Simulation summary

- Na3Sr2CaAsSb2 [Amm2, no. 38]: HSE06 mean separation ⟨d⟩ between calcium and its 11 closest neighbors 3.527 Å